DFT results

With r2SCAN+rVV10, we obtain for La2Se2S (space group Cmc21) a Bader volume averaged over La sites of 22.2 Å3, a Bader volume averaged over Se sites of 33.6 Å3 and a Bader volume averaged over S sites of 27.9 Å3.
With r2SCAN, we obtain for Al3CoHf3Si2 (space group P-62m, No. 189) a Bader volume averaged over Hf sites of 14.6 Å3, a Bader volume averaged over Co sites of 24.8 Å3, a Bader volume averaged over Al sites of 8.3 Å3 and a Bader volume averaged over Si sites of 25.1 Å3.
Calculations on SrCaIrO6 (space group P-31c) with r2SCAN yield a Bader volume averaged over Sr sites of 17.8 Å3, a Bader volume averaged over Ca sites of 11.9 Å3, a Bader volume averaged over Ir sites of 9.7 Å3 and a Bader volume averaged over O sites of 16.0 Å3.
Calculations on Cl4Rb2Se (space group I4/mmm, No. 139) with r2SCAN+rVV10 yield a Bader volume averaged over Rb sites of 27.2 Å3, a Bader volume averaged over Se sites of 27.2 Å3 and a Bader volume averaged over Cl sites of 32.4 Å3.
Calculations on AlAu3CaIn (space group C2/c, No. 15) with r2SCAN yield a Bader volume averaged over Ca sites of 13.9 Å3, a Bader volume averaged over Au sites of 29.0 Å3, a Bader volume averaged over In sites of 21.7 Å3 and a Bader volume averaged over Al sites of 7.5 Å3.
With r2SCAN, we obtain for AlPt2Sr2 (space group Immm, No. 71) a Bader volume averaged over Sr sites of 19.5 Å3, a Bader volume averaged over Pt sites of 33.1 Å3 and a Bader volume averaged over Al sites of 14.2 Å3.
With r2SCAN, we obtain for CrEu6S14Si2 (space group P3, No. 143) a Bader volume averaged over Eu sites of 18.1 Å3, a Bader volume averaged over Cr sites of 9.7 Å3, a Bader volume averaged over Si sites of 5.3 Å3 and a Bader volume averaged over S sites of 27.3 Å3.
With r2SCAN+rVV10, we obtain for Nb2NiS4Se (space group Cmcm, No. 63) a Bader volume averaged over Ni sites of 11.7 Å3, a Bader volume averaged over Nb sites of 12.0 Å3, a Bader volume averaged over Se sites of 25.8 Å3 and a Bader volume averaged over S sites of 24.8 Å3.
With r2SCAN, we obtain for SrDy2S4 (space group Pnma) a Bader volume averaged over Sr sites of 18.9 Å3, a Bader volume averaged over Dy sites of 15.7 Å3 and a Bader volume averaged over S sites of 30.4 Å3.
Calculations on CsTiSnBr6 (space group C2) with r2SCAN+U+rVV10 yield a Bader volume averaged over Cs sites of 40.5 Å3, a Bader volume averaged over Ti sites of 10.6 Å3, a Bader volume averaged over Sn sites of 25.3 Å3 and a Bader volume averaged over Br sites of 39.7 Å3.
Calculations on CaIn4MgPd2 (space group Amm2, No. 38) with r2SCAN yield a Bader volume averaged over Ca sites of 14.2 Å3, a Bader volume averaged over Mg sites of 8.2 Å3, a Bader volume averaged over Pd sites of 25.4 Å3 and a Bader volume averaged over In sites of 25.1 Å3.
With r2SCAN+rVV10, we obtain for C4H12CoN2O6S2 (space group P2_1/c, No. 14) a Bader volume averaged over N sites of 12.3 Å3, a Bader volume averaged over H sites of 5.0 Å3, a Bader volume averaged over Co sites of 9.5 Å3, a Bader volume averaged over C sites of 8.0 Å3, a Bader volume averaged over O sites of 15.9 Å3 and a Bader volume averaged over S sites of 5.1 Å3.
With r2SCAN+rVV10, we obtain for Na3ScI4Br2 (space group C2) a Bader volume averaged over Na sites of 9.8 Å3, a Bader volume averaged over Sc sites of 11.1 Å3, a Bader volume averaged over I sites of 52.4 Å3 and a Bader volume averaged over Br sites of 41.9 Å3.
Calculations on NdRe4Si2 (space group Pnnm) with r2SCAN yield a Bader volume averaged over Nd sites of 18.1 Å3, a Bader volume averaged over Re sites of 17.3 Å3 and a Bader volume averaged over Si sites of 15.0 Å3.
With r2SCAN+rVV10, we obtain for C8H11CdN9O10 (space group P-1, No. 2) a Bader volume averaged over Cd sites of 14.0 Å3, a Bader volume averaged over C sites of 6.9 Å3, a Bader volume averaged over O sites of 14.4 Å3, a Bader volume averaged over N sites of 11.3 Å3 and a Bader volume averaged over H sites of 3.2 Å3.
Calculations on Ti6PdPt (space group Pm-3) with r2SCAN yield a Bader volume averaged over Ti sites of 12.5 Å3, a Bader volume averaged over Pd sites of 25.4 Å3 and a Bader volume averaged over Pt sites of 27.9 Å3.
With r2SCAN+U, we obtain for CrKO4Sr (space group Pnma, No. 62) a Bader volume averaged over K sites of 18.2 Å3, a Bader volume averaged over Sr sites of 16.8 Å3, a Bader volume averaged over Cr sites of 7.4 Å3 and a Bader volume averaged over O sites of 16.0 Å3.
With r2SCAN, we obtain for WFeNiIr (space group I-4m2) a Bader volume averaged over W sites of 13.5 Å3, a Bader volume averaged over Fe sites of 10.2 Å3, a Bader volume averaged over Ni sites of 11.0 Å3 and a Bader volume averaged over Ir sites of 17.5 Å3.
Calculations on BaTiTe3 (space group C2221) with r2SCAN+rVV10 yield a Bader volume averaged over Ba sites of 29.4 Å3, a Bader volume averaged over Ti sites of 10.9 Å3 and a Bader volume averaged over Te sites of 39.5 Å3.
With r2SCAN+rVV10, we obtain for C2H2BrN3 (space group Pbca, No. 61) a Bader volume averaged over C sites of 8.0 Å3, a Bader volume averaged over H sites of 3.8 Å3, a Bader volume averaged over N sites of 14.5 Å3 and a Bader volume averaged over Br sites of 34.1 Å3.
Calculations on Pd4Sn3Sr2Y (space group P-4m2, No. 115) with r2SCAN yield a Bader volume averaged over Sr sites of 20.1 Å3, a Bader volume averaged over Y sites of 17.3 Å3, a Bader volume averaged over Pd sites of 26.1 Å3 and a Bader volume averaged over Sn sites of 26.1 Å3.
With r2SCAN, we obtain for Ca3Sn4Zn4 (space group Immm, No. 71) a Bader volume averaged over Ca sites of 15.1 Å3, a Bader volume averaged over Zn sites of 19.0 Å3 and a Bader volume averaged over Sn sites of 33.5 Å3.
Calculations on CuO6SbTe (space group P-31c, No. 163) with r2SCAN+U yield a Bader volume averaged over Cu sites of 12.5 Å3, a Bader volume averaged over Sb sites of 9.3 Å3, a Bader volume averaged over Te sites of 8.9 Å3 and a Bader volume averaged over O sites of 13.4 Å3.
Calculations on AlPt7Sn2 (space group I4/mmm, No. 139) with r2SCAN yield a Bader volume averaged over Pt sites of 19.8 Å3, a Bader volume averaged over Al sites of 5.0 Å3 and a Bader volume averaged over Sn sites of 15.7 Å3.
Calculations on C18H18CuN8O16 (space group P-1, No. 2) with r2SCAN+rVV10 yield a Bader volume averaged over Cu sites of 10.2 Å3, a Bader volume averaged over C sites of 8.7 Å3, a Bader volume averaged over O sites of 15.1 Å3, a Bader volume averaged over N sites of 7.7 Å3 and a Bader volume averaged over H sites of 5.8 Å3.
Calculations on Cu3O18Se6Tl2 (space group P-1, No. 2) with r2SCAN+U yield a Bader volume averaged over Tl sites of 15.5 Å3, a Bader volume averaged over Cu sites of 9.9 Å3, a Bader volume averaged over Se sites of 16.6 Å3 and a Bader volume averaged over O sites of 14.1 Å3.
With r2SCAN, we obtain for Sr3Sn4 (space group Cmcm) a Bader volume averaged over Sr sites of 22.2 Å3 and a Bader volume averaged over Sn sites of 41.6 Å3.
With r2SCAN, we obtain for LiGeBO4 (space group I-4) a Bader volume averaged over Li sites of 3.1 Å3, a Bader volume averaged over Ge sites of 7.6 Å3, a Bader volume averaged over B sites of 1.1 Å3 and a Bader volume averaged over O sites of 14.5 Å3.
Calculations on RbSe4Tl2V (space group I-42m, No. 121) with r2SCAN+rVV10 yield a Bader volume averaged over Rb sites of 26.4 Å3, a Bader volume averaged over Tl sites of 30.8 Å3, a Bader volume averaged over V sites of 10.9 Å3 and a Bader volume averaged over Se sites of 35.6 Å3.
Calculations on As2EuMn2 (space group P-3m1, No. 164) with r2SCAN yield a Bader volume averaged over Eu sites of 20.3 Å3, a Bader volume averaged over Mn sites of 15.0 Å3 and a Bader volume averaged over As sites of 30.4 Å3.
With r2SCAN+rVV10, we obtain for AgAu2PS4 (space group I222, No. 23) a Bader volume averaged over Ag sites of 20.0 Å3, a Bader volume averaged over Au sites of 24.2 Å3, a Bader volume averaged over P sites of 10.8 Å3 and a Bader volume averaged over S sites of 23.1 Å3.
With r2SCAN, we obtain for Ag2La4Ru (space group C2/m, No. 12) a Bader volume averaged over La sites of 29.3 Å3, a Bader volume averaged over Ru sites of 31.6 Å3 and a Bader volume averaged over Ag sites of 30.4 Å3.